Computed values

Calculations on GeTe in R-3m (start: HSE06) with G₀W₀@HSE06 with spin-orbit coupling yield a margin of the class by G0W0 of 0.24 eV, an inversion energy by G0W0 (negative if inverted) of 0.24 eV and a lasting inversion energy by G0W0 of 0.24 eV.
With r²SCAN+U, we obtain for Lu$_{2}$NiO$_{4}$ in No. 227 a density of 8.33 g/cm³ and an energy above competing phases of 239 meV/atom.
Calculations on Nb4Si in C2/m with r²SCAN yield a volume of 17.1 Å³/atom.
With r²SCAN+rVV10, we obtain for Pt$_{2}$CrO$_{7}$ in No. 147 a calculated least direct gap of 1.17 eV.
Calculations on InTaF3 in Cmm2 with r²SCAN yield a density of 6.25 g/cm³, an energy above competing phases of 51 meV/atom, a cohesive energy of 5.05 eV/atom and a states at Fermi level of 0.19 per eV per atom.
Calculations on MgRu in No. 194 with r²SCAN yield a formation energy of 0.11 eV/atom.
With r²SCAN, we obtain for Rh(NO$_{2}$)$_{3}$ in No. 148 a density of 3.49 g/cm³, an energy above competing phases of 38 meV/atom and a cohesive energy of 4.02 eV/atom.
Calculations on CuAuGe in No. 25 with r²SCAN yield a formation energy of 0.07 eV/atom.